Crystal  Space group  Case  Functional  Remark  Result
trigonal Y3IrAl3SnGe  P3, #143  neutral iridium on the aluminum site (Ir(Al)), 27 atoms per supercell  HSE06 hybrid DFT  -  density of states within about 0.4 eV of the Fermi level 0.252 states/eV per atom
trigonal VMo2CrN4  P3m1, #156  titanium on the vanadium site (Ti(V)), site fraction 1/4  vdW-DF2  -  density of states within about 0.4 eV of the Fermi level 0.429 states/eV per atom; net spin moment of the cell 0.001 μB; largest spin moment on one atom 0.000 μB
cubic Am4As3P  Pm-3m, #221  -  HSE06 hybrid DFT  -  calculated band gap 0.00 eV
Ge2SbSe3  P-1  neutral Ge vacancy (3-fold site), 36-atom cell, from the pure elements  DFT-LDA  doubtful: it includes the strain energy of another functional's geometry  defect formation energy 1.23 eV